Calculated properties

Formula  Space group  Case  Method  Remark  H height above the topmost atom of the film [Å]  Smallest H adatom–Ru nearest-neighbour separation [Å]
Ru  P63/mmc, hexagonal  freestanding 1.17-nm-thick (10-10)-oriented thin film, ordered hydrogen adlayer of 8.7 atoms per nm² on top of a slab of 10 atomic layers, each face cut at a plane of ruthenium 0.78 Å above the next plane  DFT (r2SCAN)  magnetic here, unlike the bulk, perhaps spuriously  0.97  1.82